First-principles data

GGA-PBEsol run on CaAuInGa (C2/m, #12) finished: electronic DOS in a window of about ±0.2 eV centered on the Fermi energy = 0.315 states/eV per atom
r²SCAN run on BaGa(112̄0) (P6₃/mmc, #194), 8.4 Å slab (remark: doubtful) finished: electronic DOS in a window of about ±0.2 eV centered on the Fermi energy = 1.075 states/eV per atom
GGA-PBEsol run on Ta2NbW2Mo4 (C2/m), (100) surface, 12.8 Å film finished: electronic DOS in a window of about ±0.2 eV centered on the Fermi energy = 0.747 states/eV per atom
GGA-PBEsol run on Y3Pd2Al (P4/mmm) finished: electronic DOS in a window of about ±0.2 eV centered on the Fermi energy = 0.645 states/eV per atom
TM run on BaZnIn (C2/m, #12) finished: electronic DOS in a window of about ±0.2 eV centered on the Fermi energy = 0.770 states/eV per atom
HSE12 run on V₂Sn (I4/mmm, #139) finished: electronic DOS in a window of about ±0.2 eV centered on the Fermi energy = 0.424 states/eV per atom, avg. Fermi velocity v_F = 4.471 10⁵ m/s
DFT-LDA run on V₂S (P4/nmm, #129), ultrathin sheet, 3-layer slab finished: electronic DOS in a window of about ±0.2 eV centered on the Fermi energy = 0.752 states/eV per atom
HSE run on Ti3Pd7 (C2/m), (100) surface, 6.9 Å film finished: electronic DOS in a window of about ±0.2 eV centered on the Fermi energy = 0.538 states/eV per atom
HSE run on TiV₂(110) (I4/mmm, #139), 8.6 Å slab finished: electronic DOS in a window of about ±0.2 eV centered on the Fermi energy = 0.979 states/eV per atom
r²SCAN run on Ti₂NbSi₆ (C222, #21) finished: electronic DOS in a window of about ±0.2 eV centered on the Fermi energy = 0.287 states/eV per atom
r²SCAN run on Ca3Pd4Bi2 (C2/m), (001) surface, 8.9 Å film finished: electronic DOS in a window of about ±0.2 eV centered on the Fermi energy = 0.316 states/eV per atom
HSE run on TaAu2Cu (P4mm) finished: electronic DOS in a window of about ±0.2 eV centered on the Fermi energy = 0.528 states/eV per atom, avg. Fermi velocity v_F = 5.964 10⁵ m/s
GGA-PBEsol run on MgYPt₂ (Fm3̄m, #225) finished: electronic DOS in a window of about ±0.2 eV centered on the Fermi energy = 0.482 states/eV per atom, avg. Fermi velocity v_F = 7.608 10⁵ m/s, arithmetic mean of the Voigt and Reuss shear moduli = 23.21 GPa, VRH-averaged elastic modulus E = 65.44 GPa, elastic constant C11 = 137.3 GPa, elastic constant C12 = 113.2 GPa
r²SCAN run on Pt3Pd2Zn4 (P-3m1), (11-20) surface, 6.4 Å film finished: electronic DOS in a window of about ±0.2 eV centered on the Fermi energy = 0.340 states/eV per atom
vdW-DF-C09 run on CaC₁₂ (P6/mmm, #191), ultrathin sheet, 1-layer slab finished: electronic DOS in a window of about ±0.2 eV centered on the Fermi energy = 0.199 states/eV per atom
HISS run on ErFe₂Si₂ (I4/mmm, #139) finished: electronic DOS in a window of about ±0.2 eV centered on the Fermi energy = 0.202 states/eV per atom, spin polarization P close to the Fermi level = -3.40 %, maximum local spin moment = 2.982 μ_B
HSE run on Ta3Mo (I4/mmm), (100) surface, 4.6 Å film finished: electronic DOS in a window of about ±0.2 eV centered on the Fermi energy = 1.031 states/eV per atom
r²SCAN run on Y₃Zn₂Ga(110) (P4/mmm, #123), 7.5 Å slab finished: electronic DOS in a window of about ±0.2 eV centered on the Fermi energy = 0.737 states/eV per atom
WC run on Y₂ZnGa₃ (P3m1, #156) finished: electronic DOS in a window of about ±0.2 eV centered on the Fermi energy = 0.503 states/eV per atom
AM05 run on Ba3Pd7In2 (C2/m), (100) surface, 4.7 Å film finished: electronic DOS in a window of about ±0.2 eV centered on the Fermi energy = 0.424 states/eV per atom
GGA-PBEsol run on BaMnCoP₂(100) (I4̄m2, #119), 5.7 Å slab finished: electronic DOS in a window of about ±0.2 eV centered on the Fermi energy = 0.697 states/eV per atom, spin polarization P close to the Fermi level = -12.90 %, maximum local spin moment = 2.786 μ_B
GGA-PBEsol run on NbMo₂ (I4/mmm, #139) finished: electronic DOS in a window of about ±0.2 eV centered on the Fermi energy = 0.478 states/eV per atom, avg. Fermi velocity v_F = 7.782 10⁵ m/s
mTASK run on NiAuSn₂ (Pmmn, #59) finished: electronic DOS in a window of about ±0.2 eV centered on the Fermi energy = 0.377 states/eV per atom
GGA-PBEsol run on ScMoC₂, (112̄0) surface slab, ≈8-Å-thick layer with the outermost Sc substituted by Lu, indices in the ordered crystal's lattice basis finished: electronic DOS in a window of about ±0.2 eV centered on the Fermi energy = 0.453 states/eV per atom, spin polarization P close to the Fermi level = 4.25 %, maximum local spin moment = 0.318 μ_B
EV93 run on HfPdSi₂ (Pmc2₁, #26) finished: electronic DOS in a window of about ±0.2 eV centered on the Fermi energy = 0.487 states/eV per atom
GGA-PBEsol run on RhPd₅(101) (P4/mmm, #123), 5.3 Å slab finished: electronic DOS in a window of about ±0.2 eV centered on the Fermi energy = 2.165 states/eV per atom
r²SCAN run on Zr₅CN₄(010) (Immm, #71), 6.9 Å slab (remark: doubtful) finished: electronic DOS in a window of about ±0.2 eV centered on the Fermi energy = 0.236 states/eV per atom
r2SCAN+rVV10 run on CoNi₃Cu₄ (R3m, #160) finished: electronic DOS in a window of about ±0.2 eV centered on the Fermi energy = 0.706 states/eV per atom, spin polarization P close to the Fermi level = -55.11 %, maximum local spin moment = 1.929 μ_B
HSE run on LaZr8 (I4/mmm), (001) surface, 4.5 Å film (remark: doubtful) finished: electronic DOS in a window of about ±0.2 eV centered on the Fermi energy = 0.921 states/eV per atom
HSE run on IrPt₄Pd₃(100) (I4/mmm, #139), 5.8 Å slab (remark: doubtful) finished: electronic DOS in a window of about ±0.2 eV centered on the Fermi energy = 1.015 states/eV per atom
vdW-DF-cx run on Sn₄Bi₂P(101̄1) (R3̄m, #166), 7.4 Å slab (remark: doubtful) finished: electronic DOS in a window of about ±0.2 eV centered on the Fermi energy = 0.443 states/eV per atom
optB88-vdW run on D019 MoIr₃(0001), 6.6 Å slab finished: electronic DOS in a window of about ±0.2 eV centered on the Fermi energy = 0.707 states/eV per atom